First-principles data

With HSE03, we obtain for tetragonal ZnAgAu₂ (P4/mmm, no. 123) a bulk modulus of 117 GPa.
Calculations on CdHg2ZnS4 (R3m) with r2SCAN yield a theoretical minimum direct band gap of 0.639 eV.
With r2SCAN, we obtain for monoclinic TaLuS₄ (C2/c, no. 15) a crystal density of 6.378 g cm⁻³, a ⟨dNN⟩ of 2.423 Å, an a-axis lattice constant of 7.785 Å, a lattice constant b of 13.37 Å, a unit cell dimension c of 6.070 Å and a β (conventional cell) of 127.0 °.
With OFR2, we obtain for Zr2PdAu3 (P4mm) an electronic DOS in a window of about ±0.2 eV centered on the Fermi energy of 0.409 states/eV per atom.
Calculations on rhombohedral PbGe₄SiN₈ (R3m, no. 160) with r2SCAN yield a mean atomic volume of 10.5 Å3/atom.
Calculations on orthorhombic Sn₃SiGe₄ (Amm2, no. 38) with N12 yield a ΔEf of 0.10 eV atom⁻¹.
With HSE06, we obtain for rhombohedral SnBaTe₂ (R3̄m, no. 166) a theoretical minimum direct band gap of 1.808 eV.
With PBEsol, we obtain for Rb2HfCl6 (P-3m1) (remark: without LO-TO splitting) an ω_max(Γ) of 328 cm-1.